Computed values

TaZnGaAl (Pmmm) / RPA on RPBE's orbitals, for r2SCAN's lowest face / RPA surface energy: 1.08 J m⁻²
MgO (Fm-3m) / RPA on RPBE's orbitals, for r2SCAN's lowest face / RPA surface energy: 1.06 J m⁻²
Li2PtAl2 (R-3m) / RPA on RPBE's orbitals, for r2SCAN's lowest face / RPA surface energy: 0.87 J m⁻²
anti-Ruddlesden–Popper Ca₄As₂O (I4/mmm) / RPA on RPBE's orbitals, for r2SCAN's lowest face / RPA surface energy: 0.71 J m⁻²
ZrTc (Pm3̄m) / RPA on RPBE's orbitals, for r2SCAN's lowest face / RPA surface energy: 2.57 J m⁻²
Th₂CAs (R3̄m) / RPA on RPBE's orbitals, for r2SCAN+rVV10's lowest face / RPA surface energy: 1.16 J m⁻²
K2NiF4-type Ca₂GeO₄ / RPA on RPBE's orbitals, for r2SCAN+rVV10's lowest face / RPA surface energy: 1.04 J m⁻²
VMnFeSi (F-43m) / RPA on RPBE's orbitals, for r2SCAN's lowest face / RPA surface energy: 2.95 J m⁻²
Ni₄Zn₂AlGe (P4/mmm) / RPA on RPBE's orbitals, for r2SCAN's lowest face / RPA surface energy: 1.56 J m⁻²
AcSi (Cmcm) / RPA on RPBE's orbitals, for r2SCAN+rVV10's lowest face / RPA surface energy: 0.79 J m⁻²